{"compound": "triclinic AuBiF12Sb", "space_group": "P1", "method": "SCAN+rVV10", "remark": "doubtful: it includes the strain energy of another functional's geometry", "E_mix (ref. AuSb2F12 and AuBi2F12, both P-1) [meV atom⁻¹]": 33.22}